| formula | system | theory | remark | quadrupole coupling C_Q of ¹⁷O [MHz] |
|---|---|---|---|---|
| low-density a-InGaZnO4 (ρ = 5.53 g/cm³) | O atom (bonded to 3 In; 1.82 Å from the defect) at an O vacancy holding two H (charge +2; as one H on metal and a hydroxyl; the missing O was bonded to 3 In and 1 Ga; nearest metals Ga at 1.9 Å, In at 2.3 Å, In at 2.4 Å, In at 2.6 Å and In at 3.5 Å) | LAK on r2SCAN geometries | such values missed their lab check; a learned potential made the glass; includes a lasting rearrangement of the glass; the sign means little, as η is near 1 | 3.48 |